Simulation summary

Within r²SCAN+rVV10, the etch step *AuF2 + *F → AuF3(g) (the Au is an adatom, and takes F from the terrace) on Au(111) with 0.9 F/nm² on the terrace (1.16 nm² cell) (remark: not checked against measurements) is found to have an energy of reaction with the products at infinite separation of 3.83 eV, a ΔE to the adsorbed final state, prior to desorption of 0.76 eV and a product desorption energy of 3.07 eV.

the decomposition of adsorbed Ni(CH3N(CH3)CH2CHN(CH3)CH3) to an adsorbed Ni atom and adsorbed CH3N(CH3)CH2CHN(CH3)CH3 on the Si-terminated (111) surface of NiSi2 was studied in r²SCAN+rVV10//rev-vdW-DF2 (remark: this method puts whole depositions too far uphill), where its energy of reaction with all species adsorbed separately equals 0.19 eV.